Simulation summary

Na2H4O2BrI (space group Pmm2) by MACE-MPA-0 (machine-learned potential) => elastic Debye temperature 236.7 K
Sr2MnMgO2Se2 (space group Cm) by PET-OMat-S (machine-learned potential) => elastic Debye temperature 290.2 K